crystal  system  theory  remark  areal density of contacts from the film's Ti to the electrode's O [per nm²]  shortest length of contacts from the film's Ti to the electrode's O [Å]  mean length of contacts from the film's Ti to the electrode's O [Å]  areal density of contacts from the film's O to the electrode's Sr [per nm²]  shortest length of contacts from the film's O to the electrode's Sr [Å]  mean length of contacts from the film's O to the electrode's Sr [Å]
a shorted capacitor of tetragonal (P4mm) BaTiO3 (001) on SrO-ended SrRuO3(001) and under Ir(001)  17 cation planes thick, ending in TiO2, cubic perovskite SrRuO3 and fcc Ir strained to fit the film, abrupt single-domain model, polarized away from the top interface, reached by spontaneous reversal from the opposite polarity, at the interface that the polarization points toward  r2SCAN+rVV10  not checked against measurements  6.4  1.82  1.82  25.4  2.83  2.83